r2SCAN+rVV10 with HSE06 band edges predicts that a cubic LaSe(100) contact on rhombohedral KLaTe₂(101̄4) (remark: this method failed a lab check: a barrier's change between two metals on one substrate) has an electron barrier of 0.18 eV and a hole barrier of 1.78 eV.

a dielectric-dependent hybrid with spin–orbit coupling predicts that KTaO₃/YIn₀.₇₅Lu₀.₂₅O₃ grown on YIn₀.₇₅Lu₀.₂₅O₃(001) has a calculated first layer's gap of 3.702 eV and a calculated second layer's gap of 5.157 eV.

dielectric-dependent PBE0 gives amorphous SiO2 on 3C-SiC (remark: a learned potential made the glass; this method failed its lab check) a calculated insulator gap of 9.830 eV.

HSE06 with spin–orbit coupling gives AlP₀.₅₆₂₅Sb₀.₄₃₇₅/MgS grown on GaAs(110) (remark: this method failed a lab check: barrier for electrons) an electron barrier from the first layer into the second of 0.485 eV.

DFT (r2SCAN) gives Fe₃Y on a-Al₂O₃ (remark: a learned potential made the glass; this method failed a lab check: effective work function on HfO₂) an effective work function of 3.545 eV.

HSE06 with spin–orbit coupling predicts that Ge/Hg0.375Zn0.625S0.9375Te0.0625 on AlAs(110) has a hole barrier from the first layer into the second of 1.313 eV, a calculated first layer's gap of 0.670 eV and a calculated second layer's gap of 1.575 eV.

r2SCAN+rVV10 gives the ML SnS₂/Cu(110) interface (remark: the sheet didn't stay whole) a unrelaxed work of separation of 3.418 J/m², a spacing of 1.601 Å, a work function of the contact of 4.482 eV and a change of vacuum level on adding the sheet of 1.129 eV.

DFT (r2SCAN) predicts that a V₃B₂ contact on CdSe(0001̄) has an interface energy of 1.45 J/m².

r2SCAN+rVV10 predicts that trigonal Si₃N₄(101̄0)/tetragonal BaSrTi₂O₆(100) [perovskite (110)] has a work of separation of 2.96 J/m², a shortest distance across of 1.62 Å and an interface dipole of 3.77 eV.

r2SCAN+rVV10 predicts that rhombohedral Ti₂O₃(112̄0)/tetragonal Hf₂Si(101) has a work of separation of 2.39 J/m², a shortest distance across of 1.99 Å and a contact potential of 0.23 eV.

r2SCAN+rVV10 with HSE06 band edges gives rhombohedral MgPSe₃(0001) on rhombohedral MoS₂(0001) a valence offset (film less substrate) of -0.91 eV and a conduction offset (film less substrate) of 0.68 eV.

r2SCAN+rVV10 with HSE06 band edges gives a MoSi₂N₄/WSTe van der Waals heterostructure an electron barrier from the lower sheet into the upper of -0.678 eV.